DFT results

| compound | space group | system | theory | remark | common logarithm of the diffusion constant in m² s⁻¹ at 100 °C | common logarithm of the diffusion constant in m² s⁻¹ at 400 °C | common logarithm of the diffusion constant in m² s⁻¹ at 800 °C | activation energy for diffusion from the Arrhenius slope at 400 °C [eV] | log₁₀[D₀/(m² s⁻¹)] at 400 °C |
|---|---|---|---|---|---|---|---|---|---|
| Hf | P6$_{3}$/mmc, hexagonal | F diffusing interstitially, along the fastest diffusion direction, nearly isotropic | r2SCAN+rVV10 + harmonic transition-state theory on rescaled r2SCAN geometries and vibrations | not checked against measurements | -27.2 | -17.9 | -13.7 | 1.53 | -6.5 |
| Pt | Fm$\bar{3}$m, cubic | He diffusing interstitially | r2SCAN+rVV10 + harmonic transition-state theory on rescaled r2SCAN geometries and vibrations | not checked against measurements; run without spin, though r2SCAN would give the crystal moments; in at least one functional the barrier is too small to resolve; rough, as the barrier is comparable to kT; most of the impurity would be trapped at vacancies, so a measured diffusivity would be lower | -6.9 | -6.9 | -6.9 | 0.01 | -6.9 |